Simulation summary

PBEsol on HSE06 geometries run on monoclinic Ga2O3, Sr dopant on a Ga site (Sr_{Ga}), charge 0, spin 1/2, on the Ga site with 6 O at a mean 2.00 Å, about C1 symmetry, nucleus: Ga with 4 O at 1.81 to 1.90 Å, 1.9 Å from the atom with the most spin (remark: a lower, rearranged state exists; the isotropic part lacks core polarization) finished: Fermi contact term for ⁶⁹Ga = -50.8 MHz, ⁶⁹Ga anisotropic hyperfine parameter b (A∥ = a + 2b) = 1.13 MHz
HSE run on zincblende GaAs (No. 216), complex of a N dopant on an As site and H in an interstitial position (N_{As}–H_{i}), charge 0, spin 1/2, about C3v symmetry, nucleus: Ga with 1 H at 2.19 Å and 3 As at 2.43 Å, with the most spin (remark: the isotropic part lacks core polarization) finished: Fermi contact term for ⁶⁹Ga = 1227 MHz, ⁶⁹Ga anisotropic hyperfine parameter b (A∥ = a + 2b) = 100 MHz